Calculated properties

Calculations on a Ga atom (bonded to 4 O at 1.85 to 1.87 Å) in amorphous form of Ga2O3 (defect-free, quenched sample 6) with r²SCAN (remark: such values missed their lab check; a learned potential made the glass; the sign means little, as η is near 1) yield a quadrupole interaction constant C_Q of the ⁷¹Ga nucleus of 18.1 MHz and a quadrupolar asymmetry parameter ηQ of 0.99. With HSE06 on r2SCAN geometries, we obtain for a Ga atom (bonded to 4 O at 1.83 to 1.90 Å) (the 2nd highest in coupling of 3 such) in a-GaZnO (Ga:Zn = 5:1) (defect-free, quenched sample 7) (remark: such values missed their lab check; a learned potential made the glass) a quadrupole interaction constant C_Q of the ⁷¹Ga nucleus of -13.4 MHz. With r²SCAN, we obtain for a Ga atom (bonded to 5 O at 1.83 to 2.33 Å) in a-GaZnO (Ga:Zn = 1:1) (defect-free, quenched sample 8) (remark: such values missed their lab check; a learned potential made the glass) a quadrupole interaction constant C_Q of the ⁷¹Ga nucleus of 20.7 MHz and a quadrupolar asymmetry parameter ηQ of 0.83. Calculations on a Ga atom (bonded to 4 O at 1.80 to 1.91 Å) in a-In–Ga–Zn–O with cation ratio In:Ga:Zn = 1:4:1 (defect-free, quenched sample 6) with HSE06 on r2SCAN geometries (remark: such values missed their lab check; a learned potential made the glass; the sign means little, as η is near 1) yield a quadrupole interaction constant C_Q of the ⁷¹Ga nucleus of 22.1 MHz.